the transition state of the gas-phase protolysis Hf(N(CH3)2)3Cp + CH3OH → Hf(N(CH3)2)2(CH3O)Cp + HN(CH3)2 (singlet path) was studied in ωB97X-D3(BJ), where its distance between the Hf and N atoms of the bond being broken equals 2.25 angstrom, its Mayer bond order of the scissile hafnium–nitrogen bond equals 0.63, its distance between the H and O atoms of the bond being broken equals 1.07 angstrom, its Mayer bond order of the scissile hydrogen–oxygen bond equals 0.67, its Hf-O distance (forming bond) equals 2.37 angstrom and its Hf–O Mayer bond order (forming bond) equals 0.43. the third transition state in the aqueous cleavage of the Hf-N bond of Hf(OH)3-NHHf(OH)3 (a cluster model of the oxidised surface of a nitride of Hf) by H2O2 (keeping its O-O bond) (3 further explicit waters, etchant at 1 mol/L, a path on which the metal first binds the new group; at this point: H transfer) was studied in B3LYP-D4/C-PCM, where its hafnium–nitrogen separation along the bond to the leaving group equals 2.285 angstrom and its imaginary frequency (absolute value) equals 441 1/cm. the transition state of the gas-phase ligand exchange Hf(N(CH3)2)3Cp + BH3 → HfH(N(CH3)2)2Cp + BH2N(CH3)2 (singlet path, step 2 of 2) was studied in ωB97X-D3(BJ), where its Hf-N internuclear distance for the bond broken in going from reactants to products equals 3.37 angstrom, its Mayer bond order of the Hf–N bond broken in the reaction equals 0.03, its B-H internuclear distance for the bond broken in going from reactants to products equals 1.27 angstrom, its Mayer bond order of the B–H bond broken in the reaction equals 0.69, its hafnium–hydrogen distance for the bond that the reaction forms equals 2.10 angstrom and its Mayer bond index of the Hf-H bond that the reaction creates equals 0.26. Within ωB97X-D3(BJ), the gas-phase exchange reaction Hf(N(CH3)2)4 + SiH2Cl2 → Hf(N(CH3)2)3Cl + SiH2ClN(CH3)2 is found to have an internuclear separation of the reacting Hf–N bond in the first reactant of 2.05 angstrom, a Hf–N Mayer bond order in the first reactant (reacting bond) of 1.04, a Hf Hirshfeld charge (first reactant) of 0.70 e, a r(Si-Cl) for the reacting bond of reactant 2 of 2.04 angstrom, a Si–Cl Mayer bond order in the second reactant (reacting bond) of 1.18 and a q(Si) (Hirshfeld, second reactant) of 0.35 e. Within ωB97X-D3(BJ), the reactant complex of the gas-phase ligand exchange Hf(N(CH3)2)4 + SiCl4 → Hf(N(CH3)2)3Cl + SiCl3N(CH3)2 (singlet) is found to have a Hf-N internuclear distance for the bond broken in going from reactants to products of 2.33 angstrom, a Mayer bond order of the Hf–N bond broken in the reaction of 0.41, a Si-Cl internuclear distance for the bond broken in going from reactants to products of 2.14 angstrom, a Mayer bond order of the Si–Cl bond broken in the reaction of 0.94, a hafnium–chlorine distance for the bond that the reaction forms of 2.83 angstrom and a Mayer bond index of the Hf-Cl bond that the reaction creates of 0.29. the third transition state in the aqueous cleavage of the Hf-N bond of HfF3-NH2 (a cluster model of the oxidised surface of a nitride of Hf) by H2O2 (keeping its O-O bond) (3 further explicit waters, etchant at 1 mol/L, a path on which the metal first binds the new group; at this point: Hf-N breaks and H transfer) was studied in B3LYP-D4/C-PCM, where its hafnium–nitrogen separation along the bond to the leaving group equals 2.891 angstrom and its imaginary frequency (absolute value) equals 189 1/cm.